Calculated properties

RuCoAl2 in I4_1/amd, No. 141
functional: DFT (PBE)
electronic density of states near the Fermi level (within about 0.4 eV): 0.539 states/eV per atom